Calculated properties

We ran r2SCAN on Pd5GaAl2 (116) (I4/mmm, no. 139) and found that its specific surface energy is 1.4 J/m².